gaseous Mo(NH2)3⁺, triplet, cation of: triamidomolybdenum
functional: ωB97X-D3(BJ)
distance from the Mo centre to the nearest ligand N atom: 1.880 Å
longest Mo–N distance from the central atom to a ligand: 1.885 Å
minimum N-Mo-N angle: 112 °
largest N–Mo–N bond angle: 123 °

amorphous In-Ga-Zn oxide (In:Ga:Zn = 1:3:6), O atom (neighbours Ga at 1.86 Å (which has 4 O), Zn at 1.95 Å (4 O), Zn at 2.00 Å (3 O), Zn at 2.24 Å (4 O); 2.69 Å from the defect) at an O vacancy (charge 0; the missing O was bonded to 4 Zn; nearest metals Zn at 1.6 Å, Zn at 1.7 Å, Zn at 1.8 Å, Zn at 1.9 Å and Zn at 2.7 Å), 1 eV broadening, energy scale calibrated to ZnO's measured peak
functional: r²SCAN with a full core hole
remark: such values missed their lab check; a learned potential made the glass
rising-edge energy at 0.25 Mb in the O K-edge absorption spectrum: 532.16 eV
E_centroid (O K-edge XAS, 528–548 eV): 538.52 eV
E_peak (O K-edge XAS, peak 1 of 3): 534.8 eV
energy of the 2nd of 3 maxima in the oxygen K-edge X-ray absorption spectrum: 538.1 eV
O K-edge XAS peak energy E_peak (3rd of 3): 542.7 eV

Ta [Im-3m], Sn on Ta's site at the top of the slip by 1/2[1-11] on (110)
functional: DFT (r2SCAN)
Bader charge of Sn at the site nearest the fault plane: -0.84 e
nearest-neighbour distance of Sn at the site closest to the fault plane: 2.896 Å
net atomic charge of Sn from Bader analysis, far from the fault: -0.83 e
shortest bond length of Sn in the bulk-like region away from the fault: 2.94 Å
V_rel (far from the fault): 3.0 Å³

amorphous HfSiO4, one H2 molecule, at one cell's bottleneck, in a ring of 3 Hf, 4 Si and 7 O atoms, centred 1.95 Å from the nearest atom of the undisturbed glass, closest contact H to O 2.09 Å
functional: r²SCAN+rVV10
remark: not checked against measurements; a learned potential made the glass
permeation barrier (highest point on the lowest-barrier path through the glass, relative to the free gas): 0.73 eV
migration energy Em (deepest site to the peak of the lowest-barrier path across the glass): 1.02 eV
ZPE-corrected minus uncorrected permeation barrier: 0.14 eV

gaseous TaMeCl2, name: dichloro(methyl)tantalum
functional: ωB97M-V//ωB97X-D3(BJ)
remark: not checked against measurements; a ground state's spin is unsure
vertical IP: 7.50 eV
adiabatic ionisation potential (AIP): 7.15 eV
VEA: 0.99 eV
electron affinity E(optimized neutral) − E(optimized anion): 1.14 eV
vertical detachment energy of the anion: 1.34 eV

indium gallium oxide (amorphous, 3 In per 1 Ga), H atom (of a hydroxyl; nearest O at 1.003 and 1.65 Å; its O has In at 2.25 Å (which has 6 O), Ga at 2.28 Å (5 O), In at 2.29 Å (4 O)) at interstitial H (charge -1; as a hydroxyl; nearest metals In at 2.6 Å, In at 2.6 Å, In at 2.7 Å, Ga at 2.8 Å and Ga at 2.9 Å)
functional: LAK on r²SCAN geometries
remark: such values missed their lab check, which had only other elements; a learned potential made the glass; it may ionize in a larger cell; metals trap two of the electrons, and in HSE06 such forms are almost never as stable as charge +1
electric quadrupole coupling constant C_Q of the ²H nucleus: 0.183 MHz
quadrupolar asymmetry parameter ηQ: 0.06

monoclinic ZrO2(001) on amorphous SiO2, Zr atom (bonded to 7 O at 2.07 to 2.35 Å; 6.3 Å into the monoclinic ZrO2 from the interface) in a stack
functional: hybrid DFT (HSE06)
remark: one small model of the interface
ground-state Zr partial charge from intrinsic atomic orbitals: 1.60 e

ZnO, phosphorus at the oxygen position (P_O), 1×10²⁰ cm⁻³ of defects in the -1 charge state, neglecting phonon-carrier scattering
functional: PBEsol (partly with r²SCAN force constants) + T-matrix and Boltzmann transport
remark: the same calculation in r2SCAN missed its lab check on dopants that give free carriers; the defect's scattering is probably a little low; the change in the bonds probably reaches beyond the atoms calculated
mean phonon relaxation rate due to defect scattering at 1.5 THz: 6.1 ns⁻¹
mean phonon relaxation rate due to defect scattering at 2 THz: 43 ns⁻¹
mean phonon relaxation rate due to defect scattering at 3 THz: 50 ns⁻¹
mean phonon relaxation rate due to defect scattering at 4 THz: 50 ns⁻¹

BNB(ads) on Mo(110)
functional: RPBE//rev-vdW-DF2
remark: the same calculation in rev-vdW-DF2 missed its lab check
E_form (ref. BH3(g), NH3(g), H2(g)): -2.61 eV

gas-phase dissociative electron attachment e⁻ + GaHMeCl → GaMeCl + H⁻
functional: B2GP-PLYP-D3(BJ)//ωB97X-D3(BJ)
remark: not checked against measurements
minimum energy thermochemically required for the reaction at 0 K: 2.73 eV

anatase TiO2 co-doped with 1 La on Ti and 1 F on O sites per 16 formula units, lowest-energy config. found, stress = 0, SG Pm, ideal anatase axes a ≤ b
functional: r²SCAN+rVV10
remark: this method missed its lab check; the cell is polar, so this may be a frozen ferroelectric's response
soft TO mode frequency for E ∥ a: 239 cm⁻¹
frequency of the b-polarised soft phonon: 246 cm⁻¹
polar soft-mode frequency ωSM along c: 308 cm⁻¹
relative contribution of the soft mode to the lattice dielectric constant along a: 0.29
Δε_soft/ε_ion along b: 0.30
relative contribution of the soft mode to the lattice dielectric constant along c: 0.33

gas-phase reaction BiCl2(SH) → BiCl2 + SH
functional: a collision-limit estimate on ωB97M-V//PBE0-D3(BJ)
remark: not checked against measurements
log₁₀ of the upper-bound high-pressure-limit rate coefficient in s⁻¹ at 200 °C: -6.9
log₁₀ of the upper-bound high-pressure-limit rate coefficient in s⁻¹ at 300 °C: -2.7
log₁₀ of the upper-bound high-pressure-limit rate coefficient in s⁻¹ at 400 °C: 0.3

4H-SiC [P63mc], N on C's site next to interstitial H, 4H polytype, charge 0, Cs symmetry, local vibrational mode: the 3rd highest of 4
functional: PBEsol at r²SCAN's lattice
harm. freq.: 1272 cm⁻¹

the aqueous conversion of [Ti(H2NSO3)(OH)3(H2O)2] (distorted octahedral, singlet, ligand bound by 1 amide N) to [Ti(H2NSO3)(OH)3(H2O)] (octahedral, singlet, ligand bound by 1 amide N and 1 sulfuryl O), balanced by liquid water; ligand, in any protonation state: sulfamate
functional: r²SCAN-D4/SMD//B3LYP-D4 with no outer waters
remark: not checked against measurements
standard Gibbs energy change (ΔG°, 25 °C): -6.1 kJ/mol

crystalline GaAs (F-43m) containing 6.25 Se_As impurities per hundred As sites (1.4×10²¹ cm⁻³), neutral impurities periodically arranged on sites of -43m symmetry, cell dimensions from r2SCAN for the undoped crystal
functional: DFT (r2SCAN)
remark: not checked against measurements
average distance from Se to its nearest neighbors: 2.556 Å
displacement Δr of Se relative to the host lattice site: 0.00 Å
average nearest-neighbor distance of the replaced atom in the undoped crystal: 2.454 Å

Si, complex of a substitutional sulfur dopant and a substitutional tin dopant (S_Si–Sn_Si), charge +2, atom: S with 3 Si at 2.38 to 2.39 Å and 1 Sn at 2.69 Å, part of the defect
functional: PBEsol ΔSCF on r²SCAN geometries
remark: such values missed their lab check, which had only other elements; one k-point can split like atoms by about 0.3 eV; less sure, as charge may have moved towards the hole
ΔEB(S 2p) relative to S_Si (q = 0): 1.09 eV